First-principles data

Oxygen replacing nitrogen (site 2 of 4) in Ta₂WMo₃N₄ (P4mm) (1 out of 16) was studied in HSE, where its DOS within ~0.4 eV of EF equals 0.237 states/eV per atom.